Calculated properties

r²SCAN predicts that chalcopyrite ZnGeAs$_2$ [I-42d, No. 122] has an electron mass (in the ab plane) of 0.053 m_e and an electron mass (along c) of 0.048 m_e.